Simulation summary

amorphous InGaZnO4 of low density (5.24 g/cm³), In atom (bonded to 4 O; 3.75 Å from the defect) at interstitial H (charge -1; as H on metal; nearest metals Zn at 1.6 Å, Zn at 1.7 Å, Ga at 2.7 Å, Zn at 3.1 Å and In at 3.1 Å); LAK on r2SCAN geometries (remark: such values missed their lab check, which had only other elements; a learned potential made the glass; usually not the lowest form at this charge); quadrupole coupling C_Q of ¹¹⁵In 249 MHz